When AcY2Tl3Te6 in C2/m is calculated with HSE06, the energy of mixing from AcTlTe2 and YTlTe2 in the R-3m structure is 8.898 meV/atom.